{"formula": "HfTaMn2", "sg": "No. 123", "case": "(110) facet, 4.3-Å-thick slab", "xc": "DFT (LDA)", "magnetic moment [μB/atom]": 0.64}
{"formula": "MoRu2", "case": "(0001)-oriented film, roughly 13 Å in thickness, outermost Ru sites occupied by Fe", "xc": "DFT-r2SCAN", "magnetic moment [μB/atom]": 0.96}
{"formula": "MoNi4", "sg": "No. 12", "xc": "DFT-PBEsol", "magnetic moment [μB/atom]": 0.33}
{"formula": "CaCrO3", "case": "(001)-oriented film, ~8 Å thick", "xc": "DFT-r2SCAN", "remark": "not the ground state", "magnetic moment [μB/atom]": 0.40}
{"formula": "TaMnNi3Rh3", "sg": "No. 38", "xc": "DFT (LDA)", "magnetic moment [μB/atom]": 0.47}
{"formula": "Ta2CrS5Se", "sg": "No. 8", "case": "2D sheet, 1 monolayer", "xc": "rVV10", "magnetic moment [μB/atom]": 0.22}
{"formula": "Co2Ni3Cu2", "sg": "No. 107", "xc": "DFT-PBEsol", "magnetic moment [μB/atom]": 0.71}
{"formula": "NbMo2CrN2", "sg": "P4mm", "xc": "SCAN+rVV10", "remark": "doubtful", "magnetic moment [μB/atom]": 0.29}
{"formula": "HfCoPt2", "sg": "No. 139", "xc": "DFT-PBEsol", "magnetic moment [μB/atom]": 0.36}
{"formula": "SmCo2Si2", "sg": "I4/mmm", "case": "(101) surface, 3.6 Å film", "xc": "DFT-PBEsol", "remark": "doubtful", "magnetic moment [μB/atom]": 1.13}
{"formula": "NaMn3O6", "sg": "C2/m", "case": "(010) surface, 8.4 Å film", "xc": "DFT-HSE06", "magnetic moment [μB/atom]": 1.00}
{"formula": "MnNiCu2", "sg": "I-4m2", "case": "(100) surface, 3.6 Å film", "xc": "DFT-HSE06", "magnetic moment [μB/atom]": 1.29}
{"formula": "MnFe4Al3", "sg": "P4/mmm", "case": "(110) surface, 7.9 Å film", "xc": "DFT-HSE06", "magnetic moment [μB/atom]": 1.72}
{"formula": "LaFe2Si", "sg": "R-3m", "xc": "DFT-PBEsol", "magnetic moment [μB/atom]": 0.60}
{"formula": "Ca4CoNiO6", "sg": "No. 12", "xc": "DFT-r2SCAN", "magnetic moment [μB/atom]": 0.25}
{"formula": "VSn2", "sg": "No. 181", "case": "(0001) facet, 4.9-Å-thick slab", "xc": "DFT-PBEsol", "magnetic moment [μB/atom]": 0.94}
{"formula": "gadolinium orthoaluminate perovskite", "case": "(100) facet, 5.3-Å-thick slab", "xc": "HSE12s", "magnetic moment [μB/atom]": 1.40}
{"formula": "Fe5Sb4", "sg": "No. 44", "xc": "DFT-PBEsol", "magnetic moment [μB/atom]": 0.82}
{"formula": "KFeAs", "sg": "P4/nmm", "case": "(100) surface, 7.7 Å film", "xc": "DFT-PBEsol", "magnetic moment [μB/atom]": 0.51}
{"formula": "Ru4Ag2CuNi5", "sg": "No. 8", "xc": "DFT-r2SCAN", "magnetic moment [μB/atom]": 0.80}
{"formula": "ScCo", "sg": "Pm-3m", "case": "(110) surface, 10.9 Å film", "xc": "r2SCAN+rVV10", "magnetic moment [μB/atom]": 0.19}
{"formula": "Fe3Co2Si3", "sg": "No. 65", "xc": "DFT-PBEsol", "magnetic moment [μB/atom]": 0.74}
{"formula": "FeCoSi", "sg": "No. 62", "xc": "vdW-DF2", "magnetic moment [μB/atom]": 0.20}
{"formula": "Fe2Ni3", "sg": "C2/m", "experimental value": "Fe0.4Ni0.6 (alloy, Fm-3m): saturation moment per atom = 1.45 μB", "xc": "WC", "magnetic moment [μB/atom]": 1.44}